Simulation summary

1. dissociative electron capture by OH to give O + H⁻ in the gas phase: ωB97M-V//ωB97X-D3(BJ) (remark: not checked against measurements) thermochemical threshold E$_{th}$(0 K) 3.62 eV
2. amorphous Al$_{2}$O$_{3}$ with 7.2 OH per 100 Å² of surface, reaction MoOF4 → MoOF3* + F* (with one of the surface's OH pulled off it and onto the Mo), 1.11 nm² cell: r²SCAN+rVV10 (remark: not checked against measurements; one patch of a glass that a learned potential made; the slab has a lower form) reaction energy before product desorption, relative to the separated reactants -2.14 eV
3. t-ZrO$_{2}$:Sc (P42/nmc) with 18.8% Sc on the cation sublattice and 4.69% charge-compensating V_O on the O sublattice, stress-free, one quasi-random Zr26Sc6O61 cell: r²SCAN+rVV10 effective coordination number around Sc 6.7, mean bond length around Sc 2.161 Å, effective coordination number around Zr 7.0, mean bond length around Zr 2.161 Å, effective coordination number around O 3.7, mean bond length around O 2.163 Å
4. the reaction (Cp)* + O* → cyclo[CCHCHCHCH]* + OH* on Rh(111): RPBE//rev-vdW-DF2 transition-state energy relative to the separately adsorbed reactants 1.77 eV
5. TiI2 on N/Ti-terminated TiN(100): rev-vdW-DF2 (remark: this method missed its lab check) energy of formation from Ti(s), HI(g) and H$_{2}$(g) -3.66 eV
6. amorphous ternary oxide containing indium and zinc in a mole ratio of 2 to 1, In atom (bonded to 6 O; 3.01 Å from the defect) at an O vacancy holding one H (charge -1; as H on metal; the missing O was bonded to 3 In; nearest metals In at 1.5 Å, In at 2.1 Å, In at 2.4 Å, Zn at 2.4 Å and In at 3.6 Å): DFT-r2SCAN (remark: such values missed their lab check, which had only other elements; a learned potential made the glass; it may ionize in a larger cell; metals trap two of the electrons, and in HSE06 such forms are almost never as stable as charge +1; includes a lasting rearrangement of the glass) nuclear quadrupole interaction constant C_Q(¹¹⁵In) 131 MHz, asymmetry parameter η of the electric field gradient tensor 0.65
7. the aqueous oxidation of the Si-Si bond of SiH(SiH3)2-SiH3 (a cluster model of silicon) by H2SO5, 3 further explicit waters, etchant at 1 mol/L, its parts already together, one-step oxidation: r²SCAN-D4/SMD//B3LYP-D4 (remark: this method missed its lab check) overall free-energy barrier ΔG‡ (25 °C, largest climb from the reactants or any earlier minimum) 81.7 kJ mol⁻¹, log10(k$_{Eyring}$/s⁻¹) per bond at 25 °C with 1 mol/L pre-associated etchant -1.5
8. α-quartz SiO2 [P3221], Mg on Si's site next to Sn on Si's site, net spin 1 μB at charge -1 and 0 μB at charge -2, in a metastable form at charge -2: HISS (remark: such values missed their lab check) structural relaxation energy of the q = -1 state from the atomic positions of the q = -2 state 1.42 eV, Huang–Rhys factor for lattice relaxation after the charge-state change -2 → -1, evaluated in charge state -1 73, effective harmonic phonon energy of the q = -1 potential energy curve in the -1/-2 configuration coordinate diagram 16 meV, structural relaxation energy of the q = -2 state from the atomic positions of the q = -1 state 1.77 eV, Huang–Rhys factor for lattice relaxation after the charge-state change -1 → -2, evaluated in charge state -2 110, effective harmonic phonon energy of the q = -2 potential energy curve in the -1/-2 configuration coordinate diagram 13 meV
9. ligand-exchange intermediate for IrCl(CO)$_{3}$(g) + BH$_{3}$(g) → IrH(CO)$_{3}$(g) + BH$_{2}$Cl(g), singlet, with both the old and the new bonds: ωB97X-D3(BJ) scissile Ir–Cl bond distance 2.55 Å, MBO(Ir–Cl) for the bond broken during the reaction 0.25, scissile B–H bond distance 1.43 Å, MBO(B–H) for the bond broken during the reaction 0.38, separation of the iridium and hydrogen atoms between which the reaction forms a bond 1.71 Å, Mayer bond order of the Ir–H bond formed in the reaction 0.47
10. reaction As(O)H$_{2}$(g) + e⁻ → As(O)H⁻(g) + H(g): B2GP-PLYP-D3(BJ)//ωB97X-D3(BJ) (remark: not checked against measurements) thermochemical threshold E$_{th}$(0 K) 0.15 eV
11. oxidation of the Ge–H bond in Ge(OH)$_{3}$-H by H$_{2}$O$_{2}$ in aqueous solution, 3 further explicit waters, etchant at 1 mol/L, multistep oxidation: ωB97M-V/C-PCM//B3LYP-D4 (remark: this method missed its lab check; probably too high, as this functional overestimates saddles with a long O-O bond) free energy of the second transition state (formation of the H-O bond with cleavage of the Ge-H and O-O bonds) with respect to the isolated reactants at 25 °C 134.7 kJ mol⁻¹
12. polar orthorhombic ZrO$_{2}$ (space group 29) with a cation-site Ti fraction of 6.25%, (111) film at +3% biaxial strain, one quasi-random Zr30Ti2O64 cell, uniform polarization reversal with the polar and spacer layers swapping roles: r²SCAN+rVV10 (remark: the polar phase is strongly distorted) mean displacement of the anion sublattice relative to the cation sublattice 0.395 Å, path-averaged effective charge of an anion -1.93 e
13. P substituting for Si at the (114)[1-10] symmetric tilt grain boundary in C11b WSi2, substituting for Si 1.9 Å from the boundary plane, one solute atom per 0.82 nm²: DFT-r2SCAN (remark: not checked against measurements) impurity segregation energy with respect to a substitutional lattice site in bulk WSi$_{2}$ (negative if bound) -0.54 eV
14. clean a-InGaZnO$_{4}$ slab, Si atom (bonded to 3 Cl and Si, and to O of the surface) of intact adsorbed Si2Cl6, coverage 0.86 per nm²: HSE06 ΔSCF on r²SCAN+rVV10 geometries (remark: not checked against measurements; one small patch, and a learned potential made the glass; at best metastable, as a reacted form is lower) Si 2p3/2 core-electron binding energy shift (ΔCEBE) relative to Si bound to 3 Cl and Si in an isolated Si$_{2}$Cl$_{6}$ molecule -0.49 eV
15. amorphous ternary oxide containing gallium and zinc in a mole ratio of 2 to 1, O atom (bonded to 2 Ga and 1 Zn; 3.79 Å from the defect) at an O vacancy holding one H (charge -1; as H on metal; the missing O was bonded to 2 Ga and 1 Zn; nearest metals Ga at 1.4 Å, Zn at 1.5 Å, Ga at 2.1 Å, Zn at 3.1 Å and Ga at 3.3 Å): LAK on r²SCAN geometries (remark: such values missed their lab check; a learned potential made the glass; metals trap two of the electrons, and in HSE06 such forms are almost never as stable as charge +1) NQCC C_Q for ¹⁷O 3.07 MHz
16. Al$_{2}$Lu [Fd$\bar{3}$m], point defect $\mathrm{Al_{i}}$: DFT-PBEsol (remark: the same calculation in r2SCAN missed its lab check on diffusion in compounds) migration barrier E$_{m}$ 0.18 eV, E$_{a}$ of diffusion including the defect formation energy, stoichiometric compound at 300 °C 4.00 eV